DFT results

## MoNa2O4 in I4_1/amd, vanadium dopant on a molybdenum site, 1 out of 4
GGA-PBE results
net spin moment of the cell: 1 μB
largest spin moment on one atom: 0.210 μB